First-principles data

CH3CH2C(C)(O)CHCC/Ru(10-15) adsorption system by rev-vdW-DF2 → Bader net charge Q_ads -1.67 e, work function change upon adsorption at one adsorbate per 1.35 nm² -0.13 eV, upper end of the adsorbate's harmonic vibrational spectrum 3015 cm⁻¹